At the DD-r²SCANH with spin-orbit coupling level, CsO10Pb2Ta3 (Amm2) shows a calculated band gap of 4.33 eV. According to optB86b-vdW, Br2Pb (Pnnm) has a total magnetic moment per atom of 0.00 μ_B/atom. In the lab, ZnTeO3 (Pbca) shows a density of 5.31 g/cm³ (experimental, not X-ray density). According to DFT-r2SCAN, ZnTeO3 (P21/c) has a theoretical density of 5.42 g/cc, an E_hull (compound itself excluded from the hull) of 10 meV atom⁻¹ and an E_coh per atom of 3.77 eV atom⁻¹. According to r²SCAN+rVV10, NaO9W3 (Cmmm) (remark: the magnetic order is undecided) has a total magnetic moment per atom of 0.00 μ_B/atom.